crystal  space group  method  mean atomic volume [Å3/atom]
LiCu<sub>2</sub>VS<sub>4</sub>  P-42m, No. 111  GGA-PBEsol  19.9
CeTh<sub>2</sub>O<sub>6</sub>  I4/mmm, No. 139  r2SCAN+rVV10  14.1
Li<sub>15</sub>Mg<sub>6</sub>Cu<sub>15</sub>Sb<sub>4</sub>  P-3m1, No. 164  r²SCAN  15.9
Y2ON  I41/amd  r²SCAN  14.2